Simulation summary

- diamond cubic Si, Sb at a substitutional site neighboring Pt at a substitutional site, net spin 0 μB at charge +1 and 1 μB at charge 0: HSE06 + one-dimensional multiphonon theory (remark: from an extrapolated curve; other routes probably dominate; such values missed their lab check badly, and real capture can be far faster) direct multiphonon capture cross-section at 300 K (electron capture at charge +1) 1.2e-19 cm², direct multiphonon capture cross-section at 150 K (electron capture at charge +1) 6.2e-22 cm², direct multiphonon capture cross-section at 450 K (electron capture at charge +1) 2e-18 cm², direct multiphonon capture coefficient at 300 K (electron capture at charge +1) 2.5e-12 cm³/s, activation energy of the capture cross-section near 300 K (electron capture at charge +1) 0.20 eV, direct multiphonon capture cross-section at 300 K (hole capture at charge 0) 1.4e-18 cm²
- ZrHfO₄ (Pc), substitutional C on the O site, on the O site with 2 Hf + 2 Zr neighbours at a mean 2.19 Å, net spin 0 μB at charge +2 and 1 μB at charge +1, in a metastable form at charge +2: HSE06 + one-dimensional multiphonon theory (remark: one charge is never the lowest (negative U); the host also self-traps holes; such values missed their lab check badly, and real capture can be far faster) direct multiphonon capture cross-section at 300 K (hole capture at charge +1) 1.4e-21 cm², direct multiphonon capture cross-section at 150 K (hole capture at charge +1) 5.6e-23 cm², direct multiphonon capture cross-section at 450 K (hole capture at charge +1) 1.6e-20 cm², direct multiphonon capture coefficient at 300 K (hole capture at charge +1) 1.1e-14 cm³/s, activation energy of the capture cross-section near 300 K (hole capture at charge +1) 0.15 eV
- rutile TiO₂, Ti monovacancy, net spin 1 μB at charge -1 and 0 μB at charge -2, in a metastable form at charge -2: HISS + one-dimensional multiphonon theory with HSE06 coupling (remark: one charge is never the lowest (negative U); depends on the cell's size; other routes probably dominate; such values missed their lab check badly, and real capture can be far faster) direct multiphonon capture cross-section at 300 K (electron capture at charge -1) 7.2e-17 cm²
- beta-Ga₂O₃, O monovacancy neighboring substitutional Be on the Ga site, on the Ga site with 6 O neighbours at a mean 2.00 Å and the O site with 3 Ga neighbours at a mean 1.87 Å, net spin 1 μB at charge 0 and 0 μB at charge -1, in a metastable form at charge 0: DD-r2SCAN + one-dimensional multiphonon theory with HSE06 coupling (remark: one charge is never the lowest (negative U); the host also self-traps holes; other routes probably dominate; such values missed their lab check badly, and real capture can be far faster) direct multiphonon capture cross-section at 300 K (hole capture at charge -1) 3.8e-21 cm²
- 4H-SiC (P63mc), As on Si's site next to Cl on C's site, on the hexagonal site of Si and the quasi-cubic site of C, net spin 1 μB at charge +3 and 0 μB at charge +2: r2SCAN + one-dimensional multiphonon theory with HSE06 coupling (remark: the pair isn't bound at some charges; the repulsion is overstated; such values missed their lab check badly, and real capture can be far faster) direct multiphonon capture cross-section at 300 K (hole capture at charge +2) 2.9e-21 cm²
- ZnGaInO₄ (P2/m), Ga monovacancy neighboring a Zn antisite on the Ga site, with its cations ordered, net spin 1 μB at charge -1 and 0 μB at charge -2: r2SCAN + one-dimensional multiphonon theory with HSE06 coupling (remark: one charge is never the lowest (negative U); the spin is unsure; the pair isn't bound at some charges; one vibration describes it poorly; from an extrapolated curve; other routes probably dominate; near or past the s-wave limit, so it only shows fast capture; such values missed their lab check badly, and real capture can be far faster) direct multiphonon capture cross-section at 300 K (hole capture at charge -2) 1.5e-13 cm²
- β-Si₃N₄, substitutional C on the Si site neighboring substitutional B on the Si site, net spin 2 μB at charge +1 and 1 μB at charge 0, in a metastable form at charge +1: r2SCAN + one-dimensional multiphonon theory with HSE06 coupling (remark: one charge would lose its carrier to a band; from an extrapolated curve; such values missed their lab check badly, and real capture can be far faster) direct multiphonon capture cross-section at 300 K (hole capture at charge 0) 2.3e-18 cm²
- α-Al₂O₃ (R3̄c), H in an interstitial position neighboring substitutional C on the O site, net spin 1 μB at charge 0 and 0 μB at charge -1: r2SCAN + one-dimensional multiphonon theory with HSE06 coupling (remark: such values missed their lab check badly, and real capture can be far faster) direct multiphonon capture cross-section at 300 K (electron capture at charge 0) 1.2e-24 cm²